Calculated properties

[PBEsol ΔSCF on r2SCAN+rVV10 geometries] α-cristobalite SiO2(101) with 4.9 single silanols per nm², O atom (in C6H16HfN2O; bonded to Hf; accepting 2 H bonds from O) of the adsorbed product of the step O-Hf(NEtMe)3* + O → O-HfO(NEtMe)2* + NEtMe (earlier: Hf(NEtMe)4 binds at O-H and loses NEtMe as HNEtMe), coverage 0.61 per nm² (remark: not checked against measurements; the product may have lower forms): O 1s chemical shift referenced to the oxygen atom bonded to 2 H in the free H2O molecule = -4.80 eV
[HSEsol] wurtzite AlN in P6_3mc, #186, defect pair of a Sc substitutional on Al and an Y substitutional on Al, minimum-energy configuration at every charge state (remark: its two charges lie on unlike sites or axes; not checked against measurements): (-/0) defect level above the top of the valence band = 5.38 eV, pressure coefficient of the (0/-1) charge transition level with respect to the valence band edge = 17 meV/GPa, d[E_C − ε(0/-1)]/dP = 25 meV/GPa
[RPBE//r2SCAN+rVV10] clean Ge(111)-(2×2) adatom reconstruction, reaction Si2Cl6(g) → SiCl3* + SiCl3* (dissociative adsorption; SiCl3 goes to the Ge rest atom and SiCl3 to the Ge adatom) at an adatom and the nearest rest atom (bare Ge and bare Ge), periodic surface cell, 1.66 nm² (remark: not checked against measurements): adsorption energy before reaction (negative if bound) = 0.28 eV, E_rxn (product vs. separated reactants) = -0.46 eV
[r2SCAN on r2SCAN+rVV10 geometries] (111) face of silicon whose topmost atoms each carry a single hydrogen atom, C atom (in C2H2F3O2; bonded to 3 F and C) of reacted CF3COOH (turned into C2H2F3O2 (with H from the slab, on Si)), coverage = 0.87/nm2 (remark: other products may be lower): ground-state QTAIM charge of C = 1.83 e, Q_Bader of C (final state, incl. core-hole charge) = 0.90 e, increase in the adsorbate's Bader electron population with the core hole (an overestimate of the charge transfer) = 0.11